Computed values

[r2SCAN+D4] triclinic As4O2Se3S (P1) (remark: doubtful: it includes the strain energy of another functional's geometry): ΔE_mix vs. P1 As2OS2 and P1 As2OSe2 = 17.77 meV/atom
[rVV10] triclinic As2OSeS (P1) (remark: doubtful: the cell and its end members may not have kept one structure): ΔE_mix vs. P1 As2OS2 and P1 As2OSe2 = 9.361 meV/atom